Calculated properties

hexagonal TlInS2 (10-14)/cubic Si (111) stack, fit 3 | r2SCAN+rVV10 with HSE06 band edges | valence offset (film less substrate): -0.687 eV | conduction offset (film less substrate): -1.02 eV
orthorhombic LaOS (201)/cubic InP (100) stack | r2SCAN+rVV10 with HSE06 band edges | valence offset (film less substrate): -0.348 eV | conduction offset (film less substrate): 0.783 eV
tetragonal Ba2PbO4 (001)/cubic CdSe (100) stack | r2SCAN+rVV10 with HSE06 band edges | valence offset (film less substrate): -0.761 eV | conduction offset (film less substrate): 0.258 eV
P-43m Cu3VS4(100) on Fm-3m SrO(100) | r2SCAN+rVV10 with HSE06 band edges | valence offset (film less substrate): 0.443 eV | conduction offset (film less substrate): -2.33 eV